First-principles data

amorphous Hf2Si2O5N2, reaction Si-O + HF → Si-F + H-O of one molecule with one Si-O bond, at one 1.68 Å bond picked as typical, with the attacked Si bonded to 2 O and 2 N, and the leaving O to 1 Si and 2 Hf at angles of 92° and 127° to the bond / r2SCAN+rVV10 (remark: a learned potential made the glass; other bonds change too; the attacked bond doesn't fully break) / zero-point correction to the reaction energy (from the free gas and the empty glass): 0.10 eV
gas-phase reaction Rh(acac)(chd) + H2 → RhH(chd) + Hacac, acac: acetylacetonato, chd: 1,3-cyclohexadiene / PBE0-D3(BJ) / magnitude of the transition state's imaginary frequency: 633 cm-1 / H-H distance in the transition state (breaking bond): 0.954 Å / Rh-O distance in the transition state (breaking bond): 2.984 Å / O-H distance in the transition state (forming bond): 1.364 Å / Rh-H distance in the transition state (forming bond): 1.695 Å
NiAl(110) at a terrace Br density of 1.1 per nm², etch step *AlBr + *Br → AlBr2(g) (the Al is an adatom, and takes Br from the terrace), 0.92 nm² surface cell / RPBE//r2SCAN+rVV10 (remark: not checked against measurements; a higher saddle may lie on the way; the open-shell product is less sure) / overall barrier (largest rise from any state to a later one, desorption included): 2.22 eV
SiGe (F-43m) with In on 3.7% of the Ge sites (8.7×10²⁰ cm⁻³), ordered alloy, periodic array of neutral dopants, at the undoped r2SCAN lattice, no spin-orbit coupling / DFT-r2SCAN (remark: the same calculation in HSE06 missed its lab check) / theoretical change in the band gap (undoped host with as many holes in jellium): 0.019 eV / optical effective mass (undoped host with as many holes in jellium): 0.326 m_e / unscreened plasma energy (undoped host with as many holes in jellium): 1.92 eV
methylated amorphous SiO2 as a model for SiOCH, with 2.8 Si–CH3 nm⁻² and 1.4 OH nm⁻², reaction O-H* + CoCp(CO)2 → O-Co(CO)2* + CpH (CoCp(CO)2 = dicarbonyl(cyclopentadienyl)cobalt) at a full inhibitor layer of bis(dimethylamino)dimethylsilane (bound by SiMe2(NMe2)2 + H* → SiC4H12N* + C2H7N; 0.7 per nm²), 1.45 nm² supercell, gas pressure 10 Pa / transition-state theory on r2SCAN+rVV10 (remark: not checked against measurements; one patch of a glass that a learned potential made; the slab may have a lower form; with estimated vibrations) / log10 of the net rate per site in s⁻¹, ignoring competing reactions (150 °C): -21.6 / log10 of the net rate per site in s⁻¹, ignoring competing reactions (250 °C): -16.8 / log10 of the net rate per site in s⁻¹, ignoring competing reactions (350 °C): -13.8
wurtzite-type GaN with indium substituted on 25% of the cation sites, stress-free, single Ga36In12N48 special quasirandom structure, collective polarization reversal through the hexagonal-BN-like intermediate / r2SCAN+rVV10 (remark: this method missed its lab check; real films switch at far lower fields) / intrinsic coercive field from the path's steepest slope (forward): 37.2 MV/cm / intrinsic coercive field from the path's steepest slope (backward): 36.8 MV/cm
Ti-for-Si substitution at the (112)[1-10] symmetric tilt grain boundary in MoSi2 with the C11b structure, solute concentration at the boundary of 1 atom/0.82 nm² / RPBE (remark: not checked against measurements; the solute relaxes over 1 Å off that site) / segregation energy from a substitutional site in bulk MoSi2 (negative if bound) (most stable site): -1.30 eV
CoSi2 (space group Fm-3m), cubic fluorite, constant equitriaxial tension of 2 GPa plus stretching along [100], other σ components relaxed, Δσ and Δε taken from the equitriaxial state / DFT-r2SCAN (remark: run without spin, though a magnetic state lies lower at the highest stress; past the first instability in r2SCAN) / true tensile stress (at 60% tensile strain): 40.3 GPa / true tensile stress (at 62.5% tensile strain): 39.9 GPa / true tensile stress (at 65% tensile strain): 39.4 GPa
am-InGaZnO4 with a surface OH concentration of 6.9 per nm², Cl atom (in Cl3Ti; bonded to Ti, and to Ga of the surface) of the adsorbed product of the step O-H* + TiCl4 → O-TiCl3* + HCl, adsorbate coverage of 0.86 per nm² / PBEsol ΔSCF on r2SCAN+rVV10 geometries (remark: not checked against measurements; one small patch, and a learned potential made the glass; the surface is metastable, as it has a lower form; the product may have lower forms) / core-level Cl 2p3/2 binding-energy shift (relative to Cl bonded to Ti in gaseous TiCl4): -1.97 eV
Rh(211) surface reaction Cp + O → cyclo[CCHCHCHCH] + OH (all species adsorbed) / rev-vdW-DF2 (remark: this method missed its lab check) / activation barrier from the separately adsorbed reactants: 1.24 eV
reaction 3 Ni(EtCp)2(g) + AlCl3(g) → Ni3Al(s) + 6 cyclo[C(CHCH3)CHCHCHCH](g) + 3/2 H2(g) + 3 HCl(g) / r2SCAN+rVV10//rev-vdW-DF2 (remark: this method missed its lab check, putting depositions too far uphill) / electronic reaction energy: 7.64 eV / reaction free energy with each gas at 1 bar (200 °C): 2.25 eV / reaction free energy with each gas at 1 bar (300 °C): 1.31 eV / reaction free energy with each gas at 1 bar (400 °C): 0.36 eV
adlayer of dmap on Cu(111), 0.9 nm² cell, dmap: 1-dimethylamino-2-propoxide / r2SCAN+rVV10//rev-vdW-DF2 (remark: not checked against measurements) / mean formation energy per adsorbate (1.1 per nm², against CH4(g), H2O(g), NH3(g) and H2(g)): 3.73 eV / mean formation energy per adsorbate (2.2 per nm², against CH4(g), H2O(g), NH3(g) and H2(g)): 4.07 eV / mean formation energy per adsorbate (3.3 per nm², against CH4(g), H2O(g), NH3(g) and H2(g)): 4.32 eV / mean formation energy per adsorbate (4.4 per nm², against CH4(g), H2O(g), NH3(g) and H2(g)): 4.60 eV
amorphous mixed oxide of indium, gallium and zinc in the atomic proportions 2:2:1, O atom (bonded to 2 In and 1 Ga at 1.88 to 2.18 Å), quenched sample no. 1, free of defects / HSE06 on r2SCAN geometries (remark: such values missed their lab check; a learned potential made the glass) / quadrupole coupling C_Q of ¹⁷O: 5.22 MHz
parallel bilayer of PtSe2 on GaSe in AbbA AbC stacking, stacking listed bottom to top, anions in uppercase, layers strained to a common in-plane lattice constant / rev-vdW-DF2 (remark: not checked against measurements; sensitive to the choice of valence shells) / energy relative to AbbA BcA stacking: 83.01 meV per unit cell / interlayer spacing between the facing atomic planes: 3.789 Å
the reaction cyclo[CH(SiI3)CHCHCHCH]* → (Cp)* + SiI3* on Si-terminated C54-TiSi2(111) / harmonic transition-state theory on r2SCAN+rVV10//rev-vdW-DF2 (remark: the same calculation in rev-vdW-DF2 missed its lab check on barriers; the surface itself rearranges; a lower path, on which other bonds change too, may exist) / log10 of the backward rate constant in s⁻¹ (300 °C, per site at unit coverages): -3.5
amorphous mixed oxide of indium, gallium and zinc in the atomic proportions 1:1:4, Zn atom (bonded to 5 O; to 4 O without the defect; 3.66 Å from the defect) at an O vacancy holding one H (charge -1; as H on metal; the missing O was bonded to 1 Ga and 3 Zn; nearest metals Ga at 1.7 Å, Zn at 2.0 Å, Zn at 2.5 Å, Zn at 2.6 Å and Zn at 3.3 Å) / HSE06 on r2SCAN geometries (remark: such values missed their lab check; a learned potential made the glass; it may ionize in a larger cell; metals trap two of the electrons, and in HSE06 such forms are almost never as stable as charge +1; includes a lasting rearrangement of the glass) / quadrupole coupling C_Q of ⁶⁷Zn: 16.6 MHz
otherwise Cl-covered Si(001) with a (2×1) reconstruction, reaction BH3(g) → BH2* + H* (dissociative adsorption) at the two atoms of one dimer (bare Si and bare Si), 2.36 nm² surface cell / HSE06-D3(BJ)//r2SCAN+rVV10 with a CCSD(T) cluster correction (remark: r2SCAN+rVV10 missed its lab check on barriers; a higher saddle may lie on the way; the saddle covers only a later part of the step) / activation barrier (from the start of the path): -0.02 eV / transition-state energy (relative to the separated reactants): -2.04 eV / reverse barrier: 0.11 eV
the reaction CH3C(C)CHC(CH)CH3* → CH3C(C)CHC(C)CH3* + H* on Ru(0001) / harmonic transition-state theory on r2SCAN+rVV10//rev-vdW-DF2 (remark: the same calculation in rev-vdW-DF2 missed its lab check on barriers) / log10 of the forward rate constant in s⁻¹ (200 °C): 12.4 / log10 of the forward rate constant in s⁻¹ (300 °C): 12.6 / log10 of the forward rate constant in s⁻¹ (400 °C): 12.7 / log10 of the backward rate constant in s⁻¹ (300 °C, per site at unit coverages): 7.8
gas-phase reaction e + RuF(CO)3 → CO⁺ + RuF(CO)2 + 2e / B2GP-PLYP-D3(BJ)//ωB97X-D3(BJ) (remark: not checked against measurements) / thermochemical threshold energy at 0 K: 15.12 eV
free-standing (0001) film of 8 cation layers cut from layered hexagonal (P63/mmc) AlN, indices in the a, b, c = 3.3, 3.3, 4.1 Å setting, adsorbate-free / HSE06 on r2SCAN+rVV10 geometries (remark: not checked against measurements; the k-mesh can miss a band edge) / electron affinity (from the bulk band edge, mean of both faces): 0.67 eV
gas-phase reaction Ti(OEt)4 → Ti(OEt)3 + OEt / a collision-limit estimate on PBE0-D3(BJ) (remark: not checked against measurements) / log10 of an upper bound on the high-pressure rate constant in s⁻¹ (200 °C): -20.3 / log10 of an upper bound on the high-pressure rate constant in s⁻¹ (300 °C): -13.0 / log10 of an upper bound on the high-pressure rate constant in s⁻¹ (400 °C): -7.9
wurtzite-type AlN with zinc substituted on 4.17% and tantalum on 2.08% of the cation sites, 0 GPa, Al45Zn2TaN48 quasirandom supercell, single configuration / DFT (LDA) (remark: the same calculation in r2SCAN+rVV10 missed its lab check) / electromechanical coupling kt²: 8.4 %
AlSb, H dopant on a Sb site, 1E20 defects/cm3 of charge -2, H shifted off its lattice site (interstitial-like, adjacent vacancy), phonon scattering by carriers not included / HSE06 (partly with r2SCAN force constants) + T-matrix and Boltzmann transport (remark: the same calculation in r2SCAN missed its lab check on dopants that give free carriers; the defect's scattering is probably a little low; from a small supercell, whose images affect the defect strongly; rough, as an atom is too loosely held to be harmonic) / mean phonon-defect scattering rate (0.5 THz): 21 ns⁻¹ / mean phonon-defect scattering rate (1 THz): 110 ns⁻¹ / mean phonon-defect scattering rate (1.5 THz): 100 ns⁻¹ / mean phonon-defect scattering rate (2 THz): 96 ns⁻¹ / mean phonon-defect scattering rate (3 THz): 110 ns⁻¹
β-Si3N4 (space group P6_3/m), Ti dopant on a Si site, charge -2, spin 1, about Cs symmetry, nucleus: Ti with 5 N at 1.96 to 2.67 Å, part of the defect and with the most spin / DD-PBE0 on HSE06 geometries / net spin on the atom (in its Voronoi cell): 1.469 electrons